Q: What does DFT (PBEsol) give for Cu4Pt2Ba [I4/mmm, no. 139] (remark: without LO-TO splitting)?
A: The highest Γ-point phonon frequency is 231 1/cm.